amorphous In₂O₃ network, reaction In-O + H2S → In-SH + H-O of one molecule with one In-O bond, at one 2.1 Å bond picked as typical, with the attacked In bonded to 5 O, and the leaving O to 4 In at angles of 99°, 106° and 126° to the bond, with the molecule beside it, before it reacts / r²SCAN+rVV10 (remark: a learned potential made the glass; other bonds change too) / Bader atomic charge Q of the attacked indium centre 1.89 e / q_Bader(leaving O) -1.25 e / Bader charge of the sulfur from the molecule -0.11 e / net atomic charge of the transferred H from Bader analysis 0.15 e